First-principles data

Formula & Case & Theory & Remark & Result \\
\hline
MoO$_{2}$Br$_{2}$* → MoO$_{2}$Br* + Br* on Mo(110) precovered with 3.6 C$_{2}$H$_{5}$/nm² & slab area 1.12 × 10⁻¹⁴ cm² per cell & optB88-vdW//rev-vdW-DF2 & the same calculation in rev-vdW-DF2 missed its lab check on clean surfaces' barriers; the saddle has no imaginary mode on a rigid slab; the layer rearranges into a higher form than its reference, and a lower one may exist & energy of the transition state relative to the gas-phase reactant -4.49 eV; energy of the transition state less that on the clean surface, both relative to the gas 0.63 eV \\
HCOOH* → HCOO* + H* on EtCp-precovered Ru(10$\bar{1}$5) (1.8 EtCp/nm²) & slab area 1.69 × 10⁻¹⁴ cm² per cell & RPBE//rev-vdW-DF2 & any barrier to entering the layer is left out & energy of the transition state relative to the gas-phase reactant 0.01 eV \\
the reaction Rh(CH2CHCHCH2)(Cp)* → Rh(Cp)* + CH2CHCHCH2* on Rh(211) precovered with 1.7 (Cp) per nm² & 1.78 nm² cell & RPBE//rev-vdW-DF2 & the layer rearranges into a higher form than its reference, and a lower one may exist; the search may have missed a lower arrangement of the layer & energy of the transition state relative to the gas-phase reactant 0.92 eV; energy of the transition state less that on the clean surface, both relative to the gas 2.11 eV \\